Computed values

RPBE//r2SCAN+rVV10 run on unpassivated InP(110) surface, reaction H2S → SH* + H* (dissociative adsorption), 1.47 nm² supercell (remark: r2SCAN+rVV10 missed its lab check on barriers) finished: E_a (relative to the adsorbed state) = 0.79 eV, transition-state energy relative to the separated reactants = 0.46 eV, reverse reaction barrier = 1.07 eV
r2SCAN run on 4H-SiC (space group P6₃mc), Zn_Si center, hexagonal Si site, net spin 2 μB at charge 0 and 1 μB at charge -1, metastable configuration at charges 0 and -1 (remark: the spin is unsure; such values missed their lab check) finished: full width at half maximum of the emission band at 0 K for electron capture at charge 0 = 0.26 eV
DD-r2SCAN run on Ge, Mo_Ge center, most stable geometry for each charge state (remark: the spin is unsure) finished: trace of the relaxation volume tensor for q = -1, E_F at the VBM = 4.3 Å^3, Ω_rel for q = -1 with E_F at the conduction-band minimum = -3.5 Å^3, lowest (most negative or least positive) strain derivative of the formation energy among defect orientations, (001) biaxial tension, charge state -1, Fermi level at the valence band maximum = -35 meV/%, biaxial strain coefficient of the defect formation energy ((001) plane, tensile positive), highest value over all orientations, charge state -1, Fermi energy at the valence-band edge = -7 meV/%, rate of change of the formation energy with uniaxial-stress tensile strain along [110], q = -1, Fermi energy at the valence band edge, lowest value over orientations = -17 meV/%, max ∂E_form/∂ε for [110] uniaxial stress, tension positive, maximum taken over orientations, charge state q = -1, ε_F = VBM = -4 meV/%
LAK on r2SCAN geometries run on In-Ga-Zn oxide (amorphous, 2:3:1 metal atomic ratio), O atom (bonded to 1 In, 2 Ga and 1 Zn; 3.50 Å from the defect) at an O vacancy holding one H (charge -1; as H on metal; the missing O was bonded to 2 In and 2 Ga; nearest metals In at 1.6 Å, In at 2.1 Å, Ga at 2.2 Å, Ga at 2.3 Å and Zn at 3.4 Å) (remark: such values missed their lab check; a learned potential made the glass; metals trap two of the electrons, and in HSE06 such forms are almost never as stable as charge +1; the sign means little, as η is near 1) finished: C_Q(¹⁷O) = 2.04 MHz
HSE06-D3(BJ)//r2SCAN+rVV10 run on a-Si₃N₄ surface model with 4.3 NH₂ sites and 4.3 NH sites per nm², etch step (*N)2SiF2 + HF(g) + H2O(g) → (*N)SiF3 + *NH + H2O(g) (HF breaking the Si-N back bond, with H2O as the proton's relay; once the site has reacted with 1 HF), cleavage of the 1.71 Å bond of the Si initially coordinated by F at 1.59 and 1.60 Å and N at 1.71 and 1.73 Å, cell area 1.16 nm² (remark: r2SCAN+rVV10 missed its lab check on barriers; a proton is already shared or passed in the adsorbed state; its edge-sharing tetrahedra may be unusually reactive; one patch of a glass that a learned potential made; one site of one small amorphous model; the surface is metastable, as it has a lower form) finished: forward barrier from the adsorbed state = 1.57 eV
HSE06 run on oxygen vacancy with an added chlorine atom near the interface of orthorhombic HfO₂(100) deposited on amorphous SiO₂, orthorhombic HfO₂ side, distance to interface 1 = 0.7 Å (remark: one site in one model) finished: net spin magnetic moment in charge state 0 = 1 Bohr magnetons, closest-neighbor bond length of the Cl atom, to Hf, charge state 0 = 2.413 Å, intrinsic atomic orbital charge, Cl atom, q = 0 = -0.15 e, largest Hirshfeld atomic magnetic moment, on Hf, in charge state 0 = 0.30 Bohr magnetons
r2SCAN+rVV10 run on vanadium on Mo's site beside O on Se's site in free-standing monolayer 2H-MoSe2 (remark: not checked against measurements) finished: formation energy when neutral (from bcc V, O2 gas, bcc Mo and solid Se) = -1.62 eV
HSE06 run on AlN, Alᵢ center, total spin moment of 0 μB in the +1 charge state and 1 μB in the 0 charge state finished: mass-weighted displacement ΔQ between charge states +1 and 0 = 2.41 amu^½ Å, max. atomic displacement, +1/0 = 0.33 Å